GFN1-xTB (tight binding) predicts that V5HfCN5 (space group P3m1, no. 156) ((0001)-plane biaxial strain: -3.6%) (remark: doubtful: it relaxed to a cell whose proportions differ from the given one's by over 8%) has a strain energy per atom of 23.56 meV per atom and a ⟨σ_∥⟩ (tension positive) of -14.07 GPa. DFT (PBE) gives layered hexagonal aluminum nitride (space group P6_3/mmc, no. 194) (+2.4% [0001] uniaxial strain, lateral dimensions fixed) a strain energy per atom of 4.272 meV per atom and a uniaxial normal stress (compression negative) of 5.637 GPa. MACE-MPA-0 (machine-learned potential) predicts that ordered NiGe0.25Si0.75 (space group R3, no. 146) ((0001)-plane biaxial strain: +1%) has a strain energy per atom of 1.626 meV per atom and a ⟨σ_∥⟩ (tension positive) of 2.196 GPa. DFT-LDA predicts that ordered Sn0.25Si0.25Ge0.5 (space group P-4m2, no. 115) ((001) plane strained biaxially by +2%, remaining dimensions unchanged) has a strain energy per atom of 8.670 meV per atom and a ⟨σ_∥⟩ (tension positive) of 2.751 GPa. PET-MAD-S 1.6 (machine-learned potential) predicts that ordered TiSi0.5Ge0.5 (space group C2/m, no. 12) ((001) plane strained biaxially by +2%, remaining dimensions unchanged) has a strain energy per atom of 11.23 meV per atom and a ⟨σ_∥⟩ (tension positive) of 5.651 GPa. MACE-MPA-0 (machine-learned potential) gives HfVCN (space group P4/mmm, no. 123) ((001)-plane biaxial strain: +2%) a strain energy per atom of 14.32 meV per atom and a ⟨σ_∥⟩ (tension positive) of 10.05 GPa. DFT (r2SCAN) gives rutile titania (+1.5% strain applied along the [001] axis) (remark: doubtful: it includes the strain energy of another functional's geometry) a strain energy per atom of 1.019 meV per atom. PBE+D3(BJ) gives ordered Sn0.5Ge0.5O2 (space group Cmmm, no. 65) ((001)-plane biaxial strain: +3%) a strain energy per atom of 17.90 meV per atom and a ⟨σ_∥⟩ (tension positive) of 8.415 GPa. CHGNet 0.3.0 (machine-learned potential) predicts that La2WO6 (space group I-42m) (+2% biaxial strain in the (001) plane) has a strain energy per atom of 4.222 meV per atom and a ⟨σ_∥⟩ (tension positive) of 1.867 GPa. DFT (PBEsol) gives zinc tin nitride (space group R3m, no. 160) ((0001)-plane biaxial strain: +2%) a strain energy per atom of 9.944 meV per atom and a ⟨σ_∥⟩ (tension positive) of 5.873 GPa. r²SCAN+rVV10 predicts that gray selenium ((0001)-plane biaxial strain: -0.5%) has a strain energy per atom of 0.176 meV per atom and a ⟨σ_∥⟩ (tension positive) of -0.108 GPa. MACE-MPA-0+D3(BJ) (machine-learned potential) predicts that Zn2CdS2Se (space group P3m1, no. 156) ((0001)-plane biaxial strain: +1.2%) has a strain energy per atom of 2.072 meV per atom and a ⟨σ_∥⟩ (tension positive) of 1.228 GPa. SevenNet-0 (machine-learned potential) gives Zr3HfO8 (space group Amm2) (-1% uniaxial strain along [100]) a strain energy per atom of 0.701 meV per atom and a uniaxial normal stress (compression negative) of -1.938 GPa. DFT (PBE) gives Pb3Sn2Si3 (space group R3m, no. 160) ((0001)-plane biaxial strain: -2%) a strain energy per atom of 7.201 meV per atom and a ⟨σ_∥⟩ (tension positive) of -1.810 GPa. DFT (PBE) predicts that AlCuAsBr (space group I2_12_12_1, no. 24) ((001)-plane biaxial strain: +0.8%) has a strain energy per atom of 0.774 meV per atom and a ⟨σ_∥⟩ (tension positive) of 0.628 GPa. DFT-LDA gives MoW2Si4Ge2 (space group C2, no. 5) ((001) plane strained biaxially by -3.6%, remaining dimensions unchanged) a strain energy per atom of 64.17 meV per atom and a ⟨σ_∥⟩ (tension positive) of -23.06 GPa.